Calculated properties

When InPdPtY (#216) is calculated with PBEsol, the calculated VBM–CBM gap is 0.00 eV.

When the Co2GaZn2 (1 0 0) surface (#127) (t_film = 8.8 Å) is calculated with HISS (remark: doubtful), the WF is 4.09 eV.

When BaIrZr (#129) is calculated with HSE06, the electronic density of states near the Fermi level (within about 0.2 eV) is 0.791 states/eV per atom.

When AgAu4Pd4 (#139) is calculated with HSE06 (remark: doubtful: it includes the strain energy of another functional's geometry), the formation enthalpy is -0.13 eV atom⁻¹.

We ran r2SCAN on AuHgS (#12) and found that its unit-cell parameter a is 6.461 Å, its b-axis lattice constant is 7.014 Å, its c is 7.308 Å, its D_calc is 9.528 g/cm^3, its avg. NN distance rNN is 2.363 Å and its angle between the a and c axes of the conventional cell is 115.3 degrees.

When AlIr2TiY (#119) is calculated with PBEsol+DMFT, the calculated VBM–CBM gap is 0.00 eV.

We ran MS0 on the As2Ca2Ra (11-20) surface (#164) (t_film = 4.9 Å) and found that its IP is 3.45 eV.

We ran BEEF-vdW on the SnTi2 (0 0 1) surface (#63) (t_film = 11.1 Å) and found that its WF is 4.30 eV.

When CdHf4Mg3Pt6 (#6) is calculated with PET-MAD-S 1.6 (machine-learned potential), the formation enthalpy is -0.92 eV atom⁻¹.

We ran r2SCAN+SOC on Ta5Rh (Cmmm) and found that its electronic density of states near the Fermi level (within about 0.4 eV) is 0.753 states/eV per atom.

We ran r2SCAN on Re at the Si position (next to 6 Co and 3 Ti) in CoSiTi (#157) (substitution level 1/9) and found that its unit-cell parameter a is 5.982 Å, its c is 3.751 Å, its mean dopant–neighbour distance over the 9 closest atoms is 2.469 Å and its relative change in volume per atom is 1.630 %.

We ran r2SCAN+D3(BJ)-ATM+SOC on a neutral Cu antisite on the Pd site (5-fold site) in Al4CuLa2Pd3 (#115) (30-atom cell, chemical potentials of the pure elements) (remark: doubtful: it includes the strain energy of another functional's geometry) and found that its formation enthalpy is 1.24 eV.